Calculated properties

Compound  Space group  Case  Theory  Remark  Result
TaGe2  P6222  -  DFT (PBE)  -  D(E) averaged from about 0.4 eV below to about 0.4 eV above EF 0.327 states/eV per atom
monoclinic WMoO6  Pm, No. 6  freestanding sheet, 1L  DFT (LDA)  doubtful: it includes the strain energy of another functional's geometry  heat of formation -2.28 eV/atom
PtHg2GaPb2  R-3m  -  DFT (PBE)  -  a-axis length 4.727 Å; c-axis lattice parameter 24.52 Å; D_calc 11.34 g/cm^3; mean nearest-neighbor separation 2.924 Å; minimum distance between any two atoms 2.916 Å
ScTeI  -  sheet  WC  doubtful  electron affinity (EA) 4.55 eV
monoclinic PdNi3GeSi  P2_1/m, No. 11  (010)-oriented surface, thickness t = 3.8 Å  DFT (LDA)  -  work function φ 4.89 eV
tetragonal Ca2CrMoO8  I-4m2, No. 119  -  PBEsol+U  doubtful: it includes the strain energy of another functional's geometry  alloy formation enthalpy from the I41/amd parent compounds CaCrO4 and CaMoO4 0.143 meV/atom
BiSbSeTe2  -  freestanding sheet  HSE06@PBE  -  calculated E_gap 1.13 eV
rhombohedral Ga2Al5  R-3m, No. 166  -  DFT (PBE)  -  D(E) averaged from about 0.4 eV below to about 0.4 eV above EF 0.389 states/eV per atom
hexagonal BN  P-6m2, No. 187  freestanding sheet, 1L  HSEsol  -  VBM depth below vacuum 6.66 eV
ScAuSi  P-6m2  -  DFT (PBEsol)  -  D(E) averaged from about 0.2 eV below to about 0.2 eV above EF 0.366 states/eV per atom
MgCu2-type BaPd2  -  neutral barium vacancy defect, supercell size: 24 atoms  DFT (r2SCAN)  -  average nearest-neighbor outward relaxation at the defect site -0.072 Å; largest displacement of a host atom 0.468 Å
TaRuCo2  P4/mmm  Ni substituting for Ru, 1 in 8  DFT (PBEsol)  -  substitution energy E_sub -0.27 eV
MgCd3Zn4O8  Cm  -  r2SCAN+D3(BJ)-ATM  doubtful: it includes the strain energy of another functional's geometry  heat of formation -1.60 eV/atom
monoclinic H2CdO2  -  magnesium atom occupying a cadmium lattice site, 1 out of 6  DFT (PBEsol)  -  a-axis length 6.478 Å; length of lattice vector b 9.970 Å; c-axis lattice parameter 3.369 Å; doped-site bond distance d_avg, averaged over the 6 nearest neighbours 2.131 Å; ΔV_atom/V_atom -3.789 %
Sn  P63/mmc  (0001) surface, 3.8 Å film, hydrogen-capped  DFT (LDA)  -  VBM depth below vacuum 4.97 eV
orthorhombic Zn5SeTe4  Imm2, No. 44  -  PET-OMat-S (machine-learned potential)  -  lowest zone-centre optic mode frequency (negative when imaginary) 39.54 cm-1
cubic Al3GaP4  P-43m, No. 215  -  DFT (PBEsol)  -  a-axis length 5.464 Å
orthorhombic Mg2Cd2Se3Te  Pmm2, No. 25  neutral interstitial oxygen, supercell size: 32 atoms  DFT (r2SCAN)  -  largest displacement of a host atom 0.855 Å
rhombohedral PdNi  R-3m, No. 166  (10-10)-oriented surface, thickness t = 4.6 Å  DFT (PBEsol)  -  magnetic moment 0.54 μ_B/atom
cubic BaSnO3  Pm-3m, No. 221  titanium atom occupying a tin lattice site, 1 out of 8  DFT (PBE)  doubtful: it includes the strain energy of another functional's geometry  substitution energy E_sub -5.26 eV
hexagonal ZrBeSi  P6_3/mmc, No. 194  (11-20)-oriented surface, thickness t = 9.3 Å  DFT (LDA)  -  work function φ 4.43 eV
rock salt MgSe  Fm-3m, No. 225  -  MACE-MPA-0+D3(BJ) (machine-learned potential)  -  atomic volume 19.9 Å3/atom
rhombohedral AgCrSSe  R3m, No. 160  phosphorus atom occupying a selenium lattice site, 1 out of 7  PET-OMat-S (machine-learned potential)  -  substitution energy E_sub 0.51 eV
orthorhombic PtPdSi  Amm2, No. 38  -  DFT (PBE)  -  D(E) averaged from about 0.4 eV below to about 0.4 eV above EF 0.208 states/eV per atom